{"compound": "a parallel bilayer of MoS2 in AbA BcB stacking", "system": "under a vertical pressure of 1 GPa, sites lettered from the bottom, anions in capitals", "method": "rev-vdW-DF2", "remark": "not checked against measurements; sensitive to the choice of valence shells", "vdW gap d_vdW (atomic plane to atomic plane) [angstrom]": 2.910}
{"compound": "an antiparallel bilayer of WSe2 in AbA BaB stacking", "system": "sites lettered from the bottom, anions in capitals", "method": "optB86b-vdW", "remark": "not checked against measurements; sensitive to the choice of valence shells", "vdW gap d_vdW (atomic plane to atomic plane) [angstrom]": 3.188}
{"compound": "bilayer α-In₂Se₃ with oppositely polarized layers (tetrahedral sides outward) in AbBcA BaCcB registry", "system": "at -4% biaxial strain, sites lettered from the bottom, anions in capitals", "method": "LDA", "remark": "not checked against measurements; a layer's own planes slip at some shifts, so it may keep its form only by symmetry", "vdW gap d_vdW (atomic plane to atomic plane) [angstrom]": 2.884, "ΔV (top vacuum − bottom vacuum) [mV]": 27.0, "ω_shear (rigid layers) [cm⁻¹]": 12.3, "out-of-plane rigid-layer mode frequency [cm⁻¹]": 22.3, "V_top − V_bottom (mean electrostatic potential at each layer's atoms) [mV]": 28.5}
{"compound": "a parallel bilayer of BN in Ab Bc stacking", "system": "under a vertical pressure of 2 GPa, sites lettered from the bottom, anions in capitals", "method": "optB86b-vdW", "remark": "not checked against measurements; sensitive to the choice of valence shells", "vdW gap d_vdW (atomic plane to atomic plane) [angstrom]": 3.119}
{"compound": "antiparallel bilayer PtS₂ with AbC AcB stacking", "system": "at +2% biaxial strain, sites lettered from the bottom, anions in capitals", "method": "LDA", "remark": "not checked against measurements", "vdW gap d_vdW (atomic plane to atomic plane) [angstrom]": 2.588, "ΔV (top vacuum − bottom vacuum) [mV]": 135.3, "ω_shear (rigid layers) [cm⁻¹]": 22.5, "out-of-plane rigid-layer mode frequency [cm⁻¹]": 35.6, "V_top − V_bottom (mean electrostatic potential at each layer's atoms) [mV]": 125.9}